Calculated properties

When B_Ga at the perfect screw dislocation in GaAs (gallium monoarsenide) (F-43m) (Burgers vector 1/2⟨110⟩, line along ⟨110⟩, core structure: glide set, reconstructed with a double period, one defect per 16.0 Å of line) is calculated with HSE06 on r²SCAN geometries (remark: the same calculation in r2SCAN missed its lab check in Si), the defect–dislocation interaction energy, attraction counted as positive, Fermi energy 0.17 eV above the valence band edge is 0.28 eV and the defect–dislocation interaction energy, attraction counted as positive, Fermi energy 1.16 eV above the valence band edge is 0.40 eV. We ran DFT (r2SCAN) on Sc on Si's site at the C core of the basal 90° Shockley partial in SiC (P63mc) (4H polytype, Burgers vector 1/3⟨1-100⟩, line along ⟨11-20⟩, glide plane (0001), core structure: glide set, with the double-period reconstruction, one defect per 12.3 Å of line) (remark: this method missed its lab check in Si) and found that its defect–dislocation interaction energy at defect charge q = -1, with attraction counted as positive is 1.21 eV and its defect–dislocation interaction energy at defect charge q = 0, with attraction counted as positive is 1.82 eV.